rutile-phase TiO₂ containing 2 Al in place of Ti and 1 vacant O site per 12 formula units (disorder modeled by one unstressed quasirandom cell, P1 space group, ideal rutile frame with b ≥ a) was studied in LDA (remark: not checked against measurements; undoped rutile TiO2 comes out much too soft; includes local shifts around the defects), where its average polar displacement of Ti along a equals 0.019 angstrom, its average polar displacement of Ti along b equals 0.019 angstrom and its mean polar off-centring of titanium along the c axis equals 0.031 angstrom.
gaseous Ru(CO)3(tBu-dad) (name: tricarbonyl(1,4-di-tert-butyl-1,4-diazabutadiene)ruthenium) was studied in ωB97X-D3(BJ), where its Ru–C distance (center to ligand) equals 1.895 angstrom, its Ru–N distance (center to ligand) equals 2.075 angstrom, its smallest angle subtended at ruthenium by two bonded carbon atoms equals 84 °, its largest ∠C–Ru–C equals 97 °, its minimum bond angle θ(C–Ru–N) equals 95 ° and its maximum bond angle θ(C-Ru-N) equals 161 °.
Within r2SCAN+rVV10, the reaction Al-O + NH3 → Al-NH2 + H-O of one molecule with one Al-O bond in glassy Zr₂Al₂O₇ (at one 1.85 Å bond picked for a low transition state, with the attacked Al bonded to 5 O, and the leaving O to 1 Al and 3 Zr at angles of 91°, 101° and 110° to the bond, with the molecule beside it, before it reacts) (remark: a learned potential made the glass) is found to have a distance of the departing oxygen atom from the attacked aluminum atom of 1.87 angstrom, an internuclear distance r between the attacked aluminum and the nitrogen of the attacking molecule of 2.08 angstrom, a distance between the N of the molecule and the transferred H of 1.03 angstrom and a distance d(O–H) between the leaving and transferred atoms of 2.36 angstrom.
Within PBEsol ΔSCF on r2SCAN+rVV10 geometries, a surface Ru atom (bonded to 9 Ru, and to O of the adsorbate; level with the adsorbate-free surface's top heavy atom) beside intact adsorbed tBuCOOH on pristine ruthenium (0001) substrate (areal coverage of 0.99 per square nanometer) (remark: its lab check passed, but had no case like this) is found to have an EB(Ru 3d5/2) (EF = 0, calibrated to one experimental line) of 279.90 eV and a ΔBE(Ru 3d5/2) vs. the substrate peak of -0.09 eV.
gaseous SbO2Br⁻ (doublet, anion of: bromodioxoantimony) was studied in ωB97X-D3(BJ), where its zero-point vibrational energy equals 0.139 eV.
Within RPBE-D3//r2SCAN+rVV10, clean anatase TiO₂(101) with adsorbed H₂S (adsorbed as the whole molecule, 0.86 per square nanometre) (remark: not checked against measurements) is found to have an E_slab+ads − E_slab − E_ads,free of -0.64 eV.
Within r2SCAN-D4/SMD//B3LYP-D4 with no outer waters, the aqueous conversion of [Cr(H2O)6]²⁺ (octahedral, quintet) to [Cr(H2O)5]²⁺ (square pyramidal, quintet) (water gained or lost referenced to the liquid) (remark: not checked against measurements) is found to have a standard Gibbs energy change (ΔG°, 25 °C) of 0.4 kJ mol⁻¹.
Within HSE06 on r2SCAN geometries, a Zn atom (bonded to 4 O and 1 H; to 4 O without the defect; 1.86 Å from the defect) at interstitial H (charge -1; as H on metal; nearest metals In at 1.8 Å, Zn at 1.9 Å, In at 2.7 Å, Zn at 2.8 Å and Zn at 3.6 Å) in amorphous indium gallium zinc oxide with an atomic ratio of In:Ga:Zn = 5:1:3 (remark: such values missed their lab check; a learned potential made the glass; usually not the lowest form at this charge) is found to have a QCC C_Q for Zn-67 of -11.2 MHz.
The reaction Hf-O + HF → Hf-F + H-O of one molecule with one Hf-O bond in amorphous HfAl2O5 (at one 2.23 Å bond picked as typical, with the attacked Hf bonded to 5 O, and the leaving O to 1 Al and 2 Hf at angles of 100° and 140° to the bond) was studied in PBE0-D3(BJ) on r2SCAN+rVV10 geometries (remark: a learned potential made the glass; the molecule falls apart with no barrier), where its calculated product-state energy gap of the cell at the Gamma point equals 6.54 eV.
Within scalar-relativistic Hartree-Fock, a pair of neutral Na and Ta atoms in vacuum (lowest state found, E(AB) − E(A) − E(B)) (remark: not checked against measurements) is found to have an interaction energy at a separation of 0.6 Å of 637.6 eV, an interaction energy at a separation of 0.7 Å of 365.4 eV and an interaction energy at a separation of 0.8 Å of 222.8 eV.
Within r2SCAN + T-matrix and Boltzmann transport, a Cl substitutional on O (Cl_O) in MgO (magnesium oxide) (Fm-3m) (defects of charge +1, ignoring scattering from mobile carriers) (remark: this method missed its lab check on dopants that give free carriers; the defect's scattering is probably a little low) is found to have a defect density required to reduce the lattice thermal conductivity by 10% at room temperature of 4e+19 per cm³ and a defect density required to reduce the lattice thermal conductivity by 50% at room temperature of 8.5e+20 per cm³.
Within r2SCAN, a P substitutional on O (P_O) in α-quartz SiO₂ (total magnetization (μB): 1 for q = 0, 0 for q = -1) (remark: such barriers missed their lab check, and real ones can be far lower) is found to have an electron capture barrier Eb (classical, CCD, initial charge state q = 0) of 0.66 eV, an Eb (Marcus), electron capture, q = 0 of 0.63 eV and a Marcus barrier for valence-band hole capture by the -1 charge state of 2.43 eV.
an MIM capacitor of t-phase (P42/nmc) Hf₀.₅Zr₀.₅O₂ (100) with its Ti-terminated TiN(111) top and bottom electrodes shorted (8 cation planes thick, ordered alloy, clamped to the polar phase's lattice, pseudocubic indices, fourfold axis in the plane along the polar phase's long axis, rock-salt TiN strained to fit the film, abrupt single-domain model) was studied in r2SCAN+rVV10 (remark: not checked against measurements; the reference film became distorted at an interface), where its energy difference ΔE with respect to the equivalent polar-film capacitor equals 30 meV per formula unit and its part of the energy relative to the polar capacitor that comes from the two interfaces and the field equals -0.32 J/m².
Within r2SCAN+rVV10//rev-vdW-DF2, the transfer of one N(CH₃)₂ ligand from adsorbed Al(N(CH₃)₂)2Cl to the Al/Rh-terminated RhAl(110) surface to leave adsorbed Al(N(CH₃)₂)Cl (remark: the same calculation in rev-vdW-DF2 missed its lab check) is found to have an activation barrier relative to the adsorbed reactant of 0.70 eV and a transition-state energy referenced to the vapour-phase reactant of -2.24 eV.
Within scalar-relativistic r2SCAN, a pair of neutral As and Ru atoms in vacuum (lowest-energy electronic state found) is found to have an energy of the next electron configuration found above the lowest at 0.3 Å separation of 0.35 eV, an energy of the next electron configuration found above the lowest at 0.5 Å separation of 0.88 eV, an energy of the next electron configuration found above the lowest at 0.6 Å separation of 0.63 eV, an energy of the next electron configuration found above the lowest at 0.7 Å separation of 0.58 eV, an energy of the next electron configuration found above the lowest at 0.8 Å separation of 0.05 eV and an energy of the next electron configuration found above the lowest at 0.9 Å separation of 0.45 eV.
Within PBEsol ΔSCF on r2SCAN+rVV10 geometries, a C atom (bonded to 2 C and Si) of gaseous trimethoxy(phenyl)silane (SiPh(OMe)3) (isolated-molecule calculation) is found to have a C 1s CEBE (vs. vacuum, calibrated to one measured line) of 289.78 eV and a C 1s chemical shift referenced to the carbon atom bonded to 4 H in the free CH₄ molecule of -1.06 eV.
the gas-phase reaction CrI2 → CrI + I was studied in a collision-limit estimate on r2SCAN-D4//PBE0-D3(BJ) (remark: not checked against measurements), where its upper-limit estimate of log10(k∞ / s⁻¹) at T = 200 °C equals -11.1, its upper-limit estimate of log10(k∞ / s⁻¹) at T = 300 °C equals -6.5 and its upper-limit estimate of log10(k∞ / s⁻¹) at T = 400 °C equals -3.2.
The reaction SiCl2(g) + H* → SiHCl2* (insertion in a surface bond) at a surface Si atom on H-covered Si(110) (slab model with a 1.25 nm² lateral cell) was studied in transition-state theory on r2SCAN+rVV10 (remark: not checked against measurements), where its log10 of the rate constant in s⁻¹ from the adsorbed state at 800 °C equals 9.6 and its log10 of the rate constant in s⁻¹ from the adsorbed state at 1000 °C equals 10.0.
Within transition-state theory on r2SCAN+rVV10, a single Au atom adsorbed at a close-packed step of Mo(110) (remark: this method missed its lab check on barriers; the slab's magnetism may be an artefact) is found to have a single-path rate of adatom descent at the step via the hopping mechanism at 25 °C of 6.8e+06 s⁻¹, a single-path rate of adatom descent at the step via the hopping mechanism at 100 °C of 7.2e+07 s⁻¹, a single-path rate of adatom descent at the step via the hopping mechanism at 250 °C of 1.1e+09 s⁻¹ and a single-path rate of adatom descent at the step via the hopping mechanism at 400 °C of 4.8e+09 s⁻¹.
Within r2SCAN+rVV10, Ta (single atom) / free-standing pristine 1L 1H-WSe₂ (activated state for permeation through the membrane) (remark: the highest hop lies on one face, not in the crossing) is found to have an absolute out-of-plane displacement from the sheet mid-plane of 3.00 angstrom, a q_Bader(Ta) of 0.87 e, a Hirshfeld atomic spin moment, Ta of 2.24 μ_B, a total magnetization of 3 μ_B, a closest Ta–Se distance of 2.42 angstrom and a closest Ta–W distance of 3.01 angstrom.
Within r2SCAN on r2SCAN+rVV10 geometries, a Mo atom (in ClMoO2; bonded to 2 O and Cl, and to 2 W of the surface) of reacted MoO2Cl2 (split into ClMoO2 (on W) and Cl (on W)) on bare W(110) (coverage 0.88 per nm²) (remark: other products may be lower) is found to have a Bader effective charge of molybdenum in the ground state of 1.27 e, a Bader charge on core-ionised Mo, counting the hole's positive charge of 0.88 e and a ΔN_Bader of the adsorbate (core-hole state minus ground state, overestimates charge transfer) of 1.18.
Within r2SCAN, a Ga atom (neighbours O at 1.79, 1.86, 1.93 and 1.96 Å; nearest metal Ga at 3.11 Å; 3.97 Å from the defect) at an O vacancy holding one H (charge 0; as H on metal; the missing O was bonded to 2 Ga and 2 Zn; nearest metals Zn at 1.7 Å, Ga at 2.1 Å, Zn at 2.4 Å, Ga at 2.5 Å and Ga at 3.5 Å) in amorphous Ga-Zn oxide (Ga:Zn = 2:1) (remark: a learned potential made the glass; this form is never the stable one in HSE06) is found to have a Ns↑ − Ns↓ in the atom's PAW sphere of 0.005 electrons, a np↑ − np↓ within the atomic PAW sphere of 0.004 electrons and a d contribution to the atomic spin moment inside the PAW sphere of 0.001 electrons.
Within HSE06, interstitial Rh in beta-Si3N4 (P63/m) (in its lowest form at each charge) (remark: the supercell may bias an open shell's anisotropy; not checked against measurements) is found to have a slope of the defect formation energy versus biaxial strain in the (001) plane (tensile positive) for charge state 0 of -49 meV/%, a dE_f/dε for uniaxial stress ∥ [100] (ε > 0 in tension, q = 0, min. over orientations) of -47 meV/% and a dE_f/dε for uniaxial stress ∥ [100] (ε > 0 in tension, q = 0, max. over orientations) of 21 meV/%.
a single C adatom on Ag(111) was studied in transition-state theory on RPBE with r2SCAN+rVV10's prefactor (remark: the same calculation in r2SCAN+rVV10 missed its lab check on barriers; only a scale, as the barrier is under 3 kT), where its jump rate per path along the easiest diffusion direction at 400 °C equals 8.1e+11 s⁻¹.